Relaxed structures from a DFT study of interstitial F near the interface of amorphous Al2O3 on amorphous InGaZn4O7

They can include metastable forms and reference structures, such as a clean host or a free molecule. Learned potentials proposed many of the starting structures, and made any amorphous part.

A periodic cell (Al104FGa22In22O310Zn88, charge +1), relaxed in HSE06:
547
Lattice="11 11 0 -11 11 0 0 0 25.5228" pbc="T T T"
Zn 3.556 4.395 0.013
Al -7.388 12.346 0.002
Al 3.628 12.341 0.029
Zn 3.572 15.386 0.048
Zn 0.546 12.318 0.09
O -5.502 14.871 0.135
Zn 0.544 1.342 0.156
O -2.441 7.773 0.195
O 5.514 14.886 0.177
O -2.431 18.774 0.163
Al -0.314 4.596 0.313
Zn 2.253 6.971 0.34
Al -0.305 15.604 0.282
Zn 2.257 17.952 0.32
Zn -0.476 7.913 0.402
Zn -5.91 8.635 0.374
Zn 5.091 8.649 0.356
Zn -0.476 18.918 0.424
Ga -4.351 11.508 0.455
Ga 6.653 11.506 0.49
O -3.998 9.739 0.591
O 7.008 9.736 0.566
In -3.414 16.84 0.642
In -3.425 5.851 0.67
O -7.801 8.835 0.759
O 3.2 8.839 0.763
O 2.997 5.611 1.415
O 6.006 7.211 1.399
Zn -2.357 13.295 1.381
Zn 8.607 13.333 1.388
O 2.996 16.62 1.425
O -4.974 7.235 1.474
O -7.05 12.844 1.665
O 3.985 12.841 1.686
O -0.582 1.566 1.801
O -0.54 12.54 1.764
O -3.228 14.955 2.022
O -3.237 4.028 2.051
O -0.143 4.495 2.095
O 0.865 7.612 2.079
In 7.74 8.446 2.102
In -3.245 8.499 2.141
O -4.139 12.366 2.068
O 6.893 12.372 2.092
O -0.119 15.501 2.056
O 0.857 18.61 2.102
In -5.291 14.204 2.202
In 5.717 14.194 2.281
Zn 4.467 6.527 2.358
Zn 4.462 17.508 2.39
Zn 1.355 5.71 2.547
O -2.378 17.561 2.522
O -2.32 6.646 2.605
Zn -8.626 8.894 2.591
Zn 2.364 8.894 2.6
Zn 1.357 16.723 2.57
Zn -0.242 10.905 2.756
Zn 10.663 10.903 2.754
O -1.451 9.39 2.958
O -9.36 10.677 3.008
Ga -7.981 11.958 2.999
Ga 3.091 11.957 3.049
Zn 0.438 13.823 2.992
O -1.471 20.34 2.952
Zn 0.309 2.806 3.132
O 1.703 10.685 3.062
O -6.114 15.873 3.283
O 4.834 15.852 3.33
Zn -0.52 7.686 3.511
In -2.065 4.844 3.639
O -7.205 7.906 3.625
O 3.8 7.91 3.612
O 6.961 9.567 3.644
In -2.052 15.794 3.593
Zn -0.502 18.694 3.555
O -3.992 9.695 3.72
Zn -4.834 11.593 3.705
O 2.148 2.436 3.759
O -6.683 10.928 3.797
O 4.439 11.015 3.847
O 2.219 13.457 3.765
Zn 6.362 11.651 3.856
O -5.622 13.462 4.268
O 1.953 5.461 4.425
Zn -5.698 8.903 4.45
Zn 5.264 8.974 4.42
O 5.658 13.522 4.36
O -0.664 14.375 4.524
O 1.9 16.483 4.465
In 3.42 3.855 4.567
Ga 8.645 9.973 4.607
Ga -2.284 10.052 4.62
O -0.785 3.441 4.663
In 3.358 14.907 4.697
Zn -5.235 5.688 4.829
O 0.927 8.372 4.841
O -0.73 11.181 4.769
O 10.265 11.159 4.765
Zn -5.215 16.712 4.802
O 0.92 19.399 4.88
O -1.082 17.293 4.991
O -1.046 6.345 5.057
Zn 2.616 7.303 5.069
Zn -9.955 10.356 5.07
Zn 2.589 18.311 5.079
Zn 1.045 10.307 5.198
O -3.439 15.902 5.214
O -3.411 5.033 5.288
O 7.68 11.37 5.398
O -4.652 7.372 5.517
O -3.495 11.476 5.454
O 6.41 7.322 5.574
In 0.389 4.837 5.736
Zn -6.789 11.444 5.679
Zn 4.289 11.488 5.723
O -2.087 8.687 5.823
Zn -1.051 12.859 5.776
In 0.321 15.829 5.81
O -2.05 19.616 5.812
Ga -2.87 6.879 5.899
Ga -2.817 17.81 5.894
Zn 9.404 12.471 5.978
O -3.007 12.738 5.966
In -4.66 14.15 6.033
O -6.364 15.601 6.042
O 4.652 15.626 6.092
O -5.949 9.716 6.198
O 5.052 9.707 6.207
O -8.627 11.205 6.192
O 2.43 11.241 6.193
In 6.473 14.211 6.183
In -0.246 7.931 6.581
In -0.226 18.985 6.623
O 1.798 3.574 6.669
O 1.847 14.587 6.676
O 3.286 7.686 6.837
O 3.247 18.72 6.846
Zn 6.612 10.76 6.926
Zn 1.501 1.656 7.022
O -5.696 12.441 7
O 5.393 12.441 7.033
F -1.213 14.991 7.034
Zn -4.548 10.767 7.073
Zn 1.598 12.649 7.123
Zn -5.734 8.061 7.194
Zn 5.389 8.08 7.221
O 8.207 13.454 7.151
O 0.582 6.161 7.417
O 0.781 9.475 7.43
Zn 2.848 9.567 7.404
O 0.598 17.221 7.437
Zn -8.248 9.586 7.464
O -0.302 1.454 7.618
O -0.283 12.481 7.604
O 0.771 20.428 7.62
O -2.262 6.91 7.717
O -2.252 17.882 7.74
Zn 4.766 5.057 7.922
O -4.553 14.979 7.978
Zn 4.707 16.106 7.981
Zn 2.369 6.754 8.229
O 6.278 15.038 8.188
Zn 2.327 17.818 8.267
O 6.744 9.57 8.439
Ga 1.99 3.83 8.521
O 5.658 6.67 8.532
O -5.378 6.754 8.534
O -4.228 9.65 8.547
Ga 2.018 14.861 8.531
Zn -1.285 2.863 8.555
Zn 0.054 10.791 8.618
Zn -6.801 12.171 8.588
Zn 4.264 12.179 8.598
Zn 0.053 21.839 8.69
Zn -3.673 5.625 8.841
Zn 7.013 13.364 8.808
Zn -1.053 13.899 8.751
Zn -3.603 16.656 8.8
O -7.164 10.292 8.932
O 3.852 10.298 8.918
O -8.467 13.106 8.905
O 2.587 13.135 8.907
Zn -0.748 16.714 8.924
Zn -0.727 5.722 8.961
O 3.198 5.078 9.076
In -2.642 8.492 9.134
In 8.355 8.514 9.15
Zn -4.11 13.606 9.136
O 3.15 16.141 9.128
O -2.188 4.471 9.346
O 0.428 4.035 9.43
O 0.469 15.031 9.49
O -2.226 15.465 9.469
O -1.478 10.117 9.683
O 9.502 10.134 9.713
O 2.364 7.715 9.844
O 5.71 12.4 9.941
O 2.413 18.723 9.909
O -5.386 12.42 9.973
O -2.44 13.034 10.003
Zn 5.709 10.215 10.093
O 8.575 13.046 10.09
Zn -5.292 10.244 10.161
O 1.191 10.975 10.225
O -0.552 7.143 10.261
O -9.827 10.962 10.304
O -0.522 18.091 10.285
O -3.454 7.095 10.419
Zn 5.562 7.249 10.392
Zn -5.463 7.288 10.399
O -3.437 18.104 10.427
In -8.145 9.616 10.714
In 2.856 9.601 10.671
Ga -2.414 11.37 10.792
Ga 8.561 11.377 10.838
In -8.873 12.691 11.001
In 2.159 12.689 10.997
Ga -2.564 3.685 11.115
Ga 1.091 7.264 11.055
Ga 1.11 18.262 11.084
Zn 3.47 5.107 11.231
O 4.764 8.81 11.218
Ga -2.561 14.688 11.193
Zn 3.493 16.11 11.245
O -6.225 8.851 11.267
O -4.42 14.818 11.309
Zn 0.411 4.402 11.399
Zn -0.192 9.992 11.395
O 7.178 10.373 11.369
O -3.82 10.467 11.419
Ga 5.421 13.473 11.397
O 6.617 14.899 11.355
Zn -0.224 20.961 11.436
Ga -5.671 13.419 11.486
O -7.339 14.184 11.521
O 3.718 14.18 11.493
Zn 0.438 15.427 11.458
Zn -2.013 6.972 11.742
Zn -1.992 17.943 11.742
O -1.395 4.946 11.848
O -7.504 11.331 11.842
O 3.493 11.299 11.811
O 4.963 6.122 11.936
O -1.373 15.932 11.918
O 1.713 5.775 12.043
O -6.035 6.152 11.952
O 1.212 8.819 12.025
O -1.161 11.486 12.108
O 1.741 16.781 12.085
O 1.205 19.81 12.065
O 0.707 2.656 12.163
O 9.773 11.415 12.197
O 0.753 13.664 12.177
O -1.581 8.687 12.639
O -1.578 19.64 12.666
Zn -4.516 5.3 12.785
Zn -4.536 16.277 12.784
O -2.535 2.646 12.896
O -2.554 13.615 12.885
Zn -6.251 7.848 13
Zn 4.739 7.843 12.971
Zn -3.243 9.604 13.042
Zn 7.759 9.578 13.033
Ga -0.818 1.968 13.137
O 5.639 12.63 13.131
Ga -0.798 12.993 13.139
O -5.391 12.615 13.193
Al 4.129 11.527 13.412
Al -6.913 11.525 13.464
O -2.99 6.252 13.615
O -3.013 17.225 13.624
Zn 0.036 8.591 13.683
Zn 0.035 19.572 13.721
Zn -1.33 5.283 13.801
O 3.015 7.534 13.877
Zn -1.328 16.309 13.861
O 3.028 18.537 13.905
Al 2.004 6.079 14.039
O -4.64 8.342 14.115
O 6.341 8.33 14.099
Ga -3.888 13.409 14.141
Ga 7.121 13.419 14.121
Zn -6.708 14.249 14.139
Zn 4.319 14.249 14.087
Al 2.035 17.072 14.051
Zn 1.546 2.706 14.164
O 2.72 4.436 14.239
O 0.221 6.683 14.22
Zn 1.58 13.677 14.171
O 2.737 15.426 14.249
O 4.234 9.985 14.337
O -7.84 12.662 14.317
O 3.198 12.656 14.275
O -4.818 15.057 14.339
O 6.193 15.067 14.343
O 0.246 17.661 14.264
O 0.191 1.245 14.431
O -0.455 3.741 14.407
O -6.77 9.984 14.368
O 0.2 12.233 14.422
O -0.489 14.711 14.408
O 7.219 10.639 14.612
O -3.777 10.655 14.627
O 1.249 9.627 14.842
Al 2.866 8.918 14.946
O 1.25 20.631 14.863
Al -3.418 7.323 14.982
Al -8.136 8.918 14.973
Al -3.447 18.314 14.978
Al -5.196 9.771 15.267
Al 5.795 9.764 15.254
Al -10.629 11.005 15.576
Al 0.377 10.995 15.568
O -1.937 7.828 15.845
O -3.188 12.894 15.781
O 7.805 12.886 15.771
O -1.98 18.823 15.851
O 4.331 5.689 16.014
O 1.8 6.015 15.982
Al 0.167 6.729 16.047
O -1.279 10.425 15.973
O 9.718 10.415 15.964
Al -2.863 11.187 16.002
Al 8.132 11.177 15.986
O 4.359 16.685 16.021
O 1.856 17.009 16.013
Al -0.239 3.794 16.124
Al -0.238 14.759 16.121
Al -5.113 15.777 16.068
Al 5.906 15.777 16.06
Al 0.224 17.695 16.086
Al 2.936 4.46 16.157
O -4.173 6.378 16.236
O -6.399 14.249 16.18
O 4.592 14.236 16.161
Al 2.982 15.426 16.16
O -4.213 17.377 16.228
O 1.49 3.268 16.274
O 1.497 14.255 16.266
O -0.906 5.433 16.589
O -7.815 8.408 16.614
O 3.187 8.411 16.591
O -5.662 11.168 16.568
O 5.331 11.162 16.558
O -0.882 16.413 16.59
O -4.622 8.906 16.708
O 6.365 8.9 16.698
O -3.605 4.157 16.981
Al -1.265 8.969 16.98
O -3.597 15.162 16.978
Al -1.274 19.954 16.968
O 0.335 8.199 17.072
O 0.917 11.543 17.064
O -10.1 11.553 17.076
Al -6.157 12.784 17.13
Al 4.844 12.779 17.118
O 0.329 19.182 17.078
O -1.152 2.888 17.251
O -1.15 13.873 17.262
Al 3.516 6.5 17.416
Al 3.505 17.489 17.407
Al 1.617 2.01 17.542
Al -2.46 5.373 17.544
Al 1.623 13.001 17.543
Al -3.037 13.543 17.54
Al 7.965 13.538 17.526
Al -2.439 16.362 17.547
O -3.259 11.02 17.74
O 7.737 11.011 17.727
Al -4.583 7.461 17.801
Al 6.421 7.456 17.79
Al 1.926 8.655 17.828
Al 1.918 19.645 17.849
O 3.057 4.742 17.937
O -7.715 12.537 17.948
O 3.29 12.536 17.949
O 3.08 15.718 17.942
Al -4.912 10.249 17.985
Al 6.084 10.243 17.974
O -4.827 13.344 18.217
O 6.169 13.339 18.209
O -5.983 6.57 18.442
O 5.025 6.559 18.439
O -3.224 6.603 18.573
O 2.422 7.205 18.628
O -3.214 17.597 18.557
O 2.411 18.183 18.63
O -1.52 9.434 18.676
O -1.515 20.434 18.665
O -8.785 10.036 18.841
O 2.217 10.037 18.839
O 1.092 2.951 18.934
O 1.094 13.941 18.934
Al -0.808 3.082 19.102
O -1.837 4.583 19.099
O -5.012 8.825 19.082
O 5.985 8.819 19.074
O -2.213 12.905 19.104
O 8.79 12.9 19.086
Al -0.801 14.074 19.113
O -1.827 15.579 19.102
Al -2.058 11.144 19.247
Al 8.94 11.14 19.232
Al -7.673 11.338 19.249
O -5.912 11.135 19.325
O 5.09 11.131 19.321
Al 3.331 11.338 19.251
Al 2.505 4.194 19.491
Al 2.514 15.183 19.494
Al -5.26 14.106 19.727
Al 5.741 14.102 19.719
O -4.551 4.696 20.054
O 1.134 5.305 20.07
Al -5.81 5.936 20.08
Al 5.19 5.936 20.081
Al -0.996 8.509 20.069
O -7.056 14.117 20.104
O 3.947 14.109 20.114
O -4.549 15.699 20.055
O 1.141 16.29 20.074
Al -2.82 16.635 20.145
O 0.733 19.415 20.145
Al -0.994 19.513 20.06
Al -2.823 5.632 20.152
O 0.729 8.414 20.152
Al 2.026 6.966 20.331
O -0.325 11.253 20.262
O 10.674 11.256 20.26
Al 2.03 17.954 20.335
Al -9.822 10.15 20.42
Al 1.182 10.146 20.419
O -1.671 7.003 20.471
O -1.67 18.007 20.458
O 3.569 5.583 20.635
Al -5.952 8.641 20.569
Al 5.046 8.646 20.564
O -3.245 10.809 20.561
O 7.757 10.811 20.55
O 3.574 16.578 20.643
O -8.553 11.423 20.786
O 2.447 11.421 20.787
O -0.478 3.037 20.94
Al -4.896 11.347 20.857
Al 6.108 11.347 20.852
O -7.68 8.333 20.97
O 3.318 8.337 20.972
O -0.465 14.026 20.951
O -5.1 13.069 21.148
O 5.912 13.07 21.143
O -5.141 7.158 21.194
O 5.856 7.161 21.189
Al 0.562 4.369 21.414
Al 0.571 15.362 21.424
O -1.482 20.196 21.639
Al -0.26 1.435 21.657
O -1.482 9.191 21.651
O -5.697 9.986 21.658
O 5.301 9.99 21.652
Al -0.247 12.422 21.669
Al -6.748 13.634 21.841
Al 4.275 13.633 21.849
O 2.179 3.768 22.032
O -2.638 5.556 22.025
O 2.185 14.766 22.048
O -2.637 16.561 22.011
O 1.836 6.646 22.133
O 1.841 17.642 22.134
Al -1.976 7.299 22.192
Al -2.597 10.489 22.229
Al 8.408 10.497 22.218
Al -1.976 18.308 22.179
O -10.05 10.078 22.356
O 0.947 10.081 22.356
Al 3.28 5.34 22.497
O -1.759 12.125 22.521
O 9.232 12.138 22.514
Al 3.287 16.338 22.509
Al -8.655 11.324 22.574
Al 2.356 11.319 22.575
Al -8.018 8.072 22.736
Al 2.983 8.07 22.738
O -7.047 12.153 22.77
O 3.962 12.153 22.77
O -6.293 15.084 22.809
O 4.717 15.082 22.828
O 1.061 1.621 22.922
O 1.072 12.612 22.94
O -0.221 15.838 22.947
O -0.219 4.824 22.954
O -3.366 7.929 23.022
O 7.634 7.936 23.008
O -4.162 11.328 22.99
O 6.839 11.328 22.983
Al -5.024 7.218 23.086
Al 5.976 7.221 23.078
O -6.786 6.832 23.163
O 4.213 6.827 23.159
Al -2.049 4.593 23.337
O -0.567 7.499 23.274
Al -2.048 15.598 23.32
O -0.565 18.505 23.256
Al -0.386 9.314 23.358
Al -5.935 10.565 23.374
Al 5.075 10.568 23.374
O -3.445 14.389 23.382
O 7.552 14.392 23.402
Al -0.386 20.315 23.36
O -7.738 9.848 23.474
O 3.262 9.847 23.472
Al -3.101 12.672 23.523
Al 7.895 12.669 23.532
Al 0.819 6.363 23.64
Al 0.813 17.372 23.631
Al 1.633 3.272 23.752
Al 1.66 14.271 23.764
O -2.041 9.946 23.896
O 8.965 9.956 23.883
Al -4.96 15.222 23.983
Al 6.041 15.223 24.016
O 2.274 5.096 24.075
O -5.237 8.871 24.098
O 5.758 8.873 24.078
O 2.285 16.098 24.089
O -4.477 5.889 24.238
O 1.937 7.876 24.206
O -4.466 16.88 24.21
O 1.937 18.879 24.2
Al 7.704 8.899 24.544
Al -3.301 8.888 24.558
O -8.006 13.739 24.749
O 3.012 13.735 24.772
Al -8.884 9.571 24.986
Al 2.124 9.572 24.986
O 0.377 3.171 25.075
O -1.93 4.765 25.117
O 0.3 9.553 25.068
O -5.954 11.412 25.062
O 5.057 11.41 25.07
O 0.386 14.17 25.06
O -1.923 15.757 25.096
O 0.296 20.544 25.072
O -2.976 12.479 25.245
O 8.016 12.485 25.254
O 0.35 6.161 25.409
O 0.35 17.175 25.397
O -8.832 11.32 25.482
O 2.185 11.315 25.488
